First-principles data

DFT (r2SCAN) run on Ti3Ni4Si4 in Immm finished: E_f = -0.80 eV/atom
DFT (r2SCAN) run on V3NiC (vanadium nickel carbide) in P21/m, #11 finished: E_f = -0.31 eV/atom
DFT (r2SCAN) run on Mo2Ni6Cu in P42/mnm finished: E_f = 0.00 eV/atom
r2SCAN+U run on Li2Cr2PaO7 (lithium chromium protactinium oxide) in Cm, #8 finished: E_f = -2.68 eV/atom